DFT results

gas-phase oxidative addition NbHCp2 + NH3 → NbH2(NH2)Cp2 / ωB97M-V//ωB97X-D3(BJ) (remark: this method missed its lab check on transition metals' reaction enthalpies) / reaction enthalpy at 298 K: -28.4 kJ/mol / Gibbs energy of reaction at 100 °C and 1 bar: 37.3 kJ/mol / Gibbs energy of reaction at 200 °C and 1 bar: 54.8 kJ/mol / Gibbs energy of reaction at 300 °C and 1 bar: 72.1 kJ/mol / Gibbs energy of reaction at 400 °C and 1 bar: 89.1 kJ/mol
a-In-Ga-O (cation ratio In:Ga = 1:5), Ga atom (bonded to 6 O; to 5 O without the defect; 3.88 Å from the defect) at interstitial H (charge -1; as H on metal; nearest metals Ga at 1.6 Å, In at 2.1 Å, Ga at 3.0 Å, Ga at 3.0 Å and Ga at 3.3 Å) / HSE06 on r2SCAN geometries (remark: such values missed their lab check; a learned potential made the glass; usually not the lowest form at this charge; the sign means little, as η is near 1) / quadrupole coupling C_Q of ⁷¹Ga: -4.4 MHz
CaMgSi2O6 (amorphous), reaction Si-O + HF → Si-F + H-O of one molecule with one Si-O bond, one scissile bond (1.62 Å, chosen for a low TS), attacked Si center bound to 4 O, leaving-group O to 1 Si and 2 Mg at 110° and 120° to the scissile bond / rev-vdW-DF2 on r2SCAN+rVV10 geometries (remark: barely checked against measurements; a learned potential made the glass; other bonds change too; probably about 0.2 eV too low, to judge by coupled cluster on molecules; the search is unsure in glasses with a metal; the highest of 2 saddles; includes the molecule's move from another atom, where it may react more easily; the attacked bond doesn't fully break) / activation barrier (from the molecule's lowest state beside the bond): 0.10 eV
reaction in which HF2⁻, accompanied by NH4⁺, splits the Si–N bond of the silicon nitride model fragment Si(NH2)2(OH)-N(SiH3)2 in an aqueous medium, associative reaction path, 1 M etchant as a preformed complex, 3 added explicit waters / ωB97M-V/SMD//B3LYP-D4 (remark: this method missed its lab check) / Gibbs energy of the third intermediate relative to the separated reactants (adduct, 25 °C): -66.8 kJ/mol / Gibbs energy of the fourth transition state relative to the separated reactants (H transfer, 25 °C): -5.7 kJ/mol / Gibbs energy of the fourth intermediate relative to the separated reactants (adduct, 25 °C): -13.4 kJ/mol / Gibbs energy of the fifth transition state relative to the separated reactants (H transfer, 25 °C): 14.3 kJ/mol / Gibbs energy of the fifth intermediate relative to the separated reactants (adduct, 25 °C): -4.7 kJ/mol / Gibbs energy of the sixth transition state relative to the separated reactants (Si-N breaks, 25 °C): 7.5 kJ/mol